Formula; Space group; System; Functional; Result
InGaAl2N4; P3m1; -0.5% uniaxial strain along [1-100]; HSE06@PBE; computed lowest direct band-gap energy E_dir 2.388 eV
Li4Au2GaPb; R3m; -; MACE-MPA-0 (machine-learned potential); V/N 17.0 Å³/atom